First-principles data

r2SCAN+rVV10 predicts that Rb2Sc2InTe6 (C2/m) has a states at Fermi level with spin-orbit coupling of 0.42 per eV per atom. r²SCAN predicts that PdSbTe (P213) has a states at Fermi level with spin-orbit coupling of 0.45 per eV per atom.